Within r²SCAN+rVV10 with HSE06 band edges, the WSeTe/phosphorene vdW heterojunction is found to have a conduction-band edge of the top layer above that of the bottom layer of 0.582 eV. the ZrNCl/PtSe2 vdW heterojunction was studied in r²SCAN+rVV10 with HSE06 band edges, where its conduction-band edge of the top layer above that of the bottom layer equals -0.431 eV. the PtTeSe/WTeS vdW heterojunction was studied in r²SCAN+rVV10 with HSE06 band edges, where its conduction-band edge of the top layer above that of the bottom layer equals -0.150 eV. the In2Se3-oct/phosphorene vdW heterojunction was studied in r²SCAN+rVV10 with HSE06 band edges (remark: unreliable, as it has next to no gap), where its conduction-band edge of the top layer above that of the bottom layer equals -1.219 eV. Within r²SCAN+rVV10 with HSE06 band edges, GaS on Sb2Te2Se is found to have a conduction-band edge of the top layer above that of the bottom layer of 0.922 eV. Within r²SCAN+rVV10 with HSE06 band edges, the ZnPS3/InSe vdW heterojunction is found to have a conduction-band edge of the top layer above that of the bottom layer of 0.737 eV. Within r²SCAN+rVV10 with HSE06 band edges, the PdSe2/WSSe vdW heterojunction is found to have a conduction-band edge of the top layer above that of the bottom layer of -0.357 eV. the MoSTe/PtSeTe vdW heterojunction was studied in r²SCAN+rVV10 with HSE06 band edges, where its conduction-band edge of the top layer above that of the bottom layer equals 0.353 eV. the Mo0.5W0.5S2/PtTe2 vdW heterojunction was studied in r²SCAN+rVV10 with HSE06 band edges, where its conduction-band edge of the top layer above that of the bottom layer equals -0.017 eV. the SnS/MoTeSe vdW heterojunction was studied in r²SCAN+rVV10 with HSE06 band edges, where its conduction-band edge of the top layer above that of the bottom layer equals 1.070 eV. Within r²SCAN+rVV10 with HSE06 band edges, MoSSe on Mo0.25W0.75Te2 is found to have a conduction-band edge of the top layer above that of the bottom layer of -0.009 eV. the MoTeS/WTeS vdW heterojunction was studied in r²SCAN+rVV10 with HSE06 band edges, where its conduction-band edge of the top layer above that of the bottom layer equals -0.338 eV. the Mo0.5W0.5Te2/ZrSeS vdW heterojunction was studied in r²SCAN+rVV10 with HSE06 band edges (remark: unreliable, as it has next to no gap), where its conduction-band edge of the top layer above that of the bottom layer equals 1.111 eV. Within r²SCAN+rVV10 with HSE06 band edges, the SiH/GaSe vdW heterojunction is found to have a conduction-band edge of the top layer above that of the bottom layer of 0.700 eV. Within r²SCAN+rVV10 with HSE06 band edges, GeH on In2Se3-tet is found to have a conduction-band edge of the top layer above that of the bottom layer of 0.829 eV. Within r²SCAN+rVV10 with HSE06 band edges, the ZrS3/WSi2N4 vdW heterojunction is found to have a conduction-band edge of the top layer above that of the bottom layer of -1.625 eV. In2Se3-tet on MgPSe3 was studied in r²SCAN+rVV10 with HSE06 band edges, where its conduction-band edge of the top layer above that of the bottom layer equals -0.433 eV. SnSe2 on MoSe2 was studied in r²SCAN+rVV10 with HSE06 band edges, where its conduction-band edge of the top layer above that of the bottom layer equals -1.209 eV. Within r²SCAN+rVV10 with HSE06 band edges, the MoTeS/HfSe2 vdW heterojunction is found to have a conduction-band edge of the top layer above that of the bottom layer of 0.016 eV. Within r²SCAN+rVV10 with HSE06 band edges, ZrS3 on PtTeSe is found to have a conduction-band edge of the top layer above that of the bottom layer of -0.112 eV. Within r²SCAN+rVV10 with HSE06 band edges, the ZrS2/WSe2 vdW heterojunction is found to have a conduction-band edge of the top layer above that of the bottom layer of -1.423 eV. the PtTe2/PtS2 vdW heterojunction was studied in r²SCAN+rVV10 with HSE06 band edges, where its conduction-band edge of the top layer above that of the bottom layer equals 0.186 eV. Within r²SCAN+rVV10 with HSE06 band edges, the Mo0.25W0.75Se2/PtSTe vdW heterojunction is found to have a conduction-band edge of the top layer above that of the bottom layer of 0.192 eV. Within r²SCAN+rVV10 with HSE06 band edges, the MoSeTe/Mo0.5W0.5Te2 vdW heterojunction is found to have a conduction-band edge of the top layer above that of the bottom layer of 0.205 eV.